DFT results

formula  space group  system  theory  remark  isotropic hyperfine coupling constant of ⁶⁷Zn [MHz]  axial component (A∥ − A$_{iso}$)/2 of the ⁶⁷Zn hyperfine tensor [MHz]
InGaZnO4  P2/m  Al on Zn's site next to N on O's site, Ga and Zn ordered in rows, charge +1, spin 1/2, on the O site with 2 Ga and 2 Zn at a mean 2.03 Å, about Cs symmetry, nucleus: Zn with 4 O at 1.93 to 2.03 Å, 2.55 Å from the atom with the most spin  PBEsol on HSE06 geometries  the isotropic part lacks core polarization  -12.2  3.20